{"formula": "N on O's site with added H near the interface of amorphous Al2O3 on amorphous InGa3Zn2O8", "case": "0.2 Å into the amorphous InGa3Zn2O8 from interface 1", "xc": "DFT-HSE06", "remark": "one site in one model; the passivant doesn't stay bonded at the defect; includes a wider rearrangement of the stack; an unsure charge correction; its depth differs with its charge; this method missed its lab check", "transition level above valence band of amorphous InGa3Zn2O8 (+6/+4) [eV]": 1.67}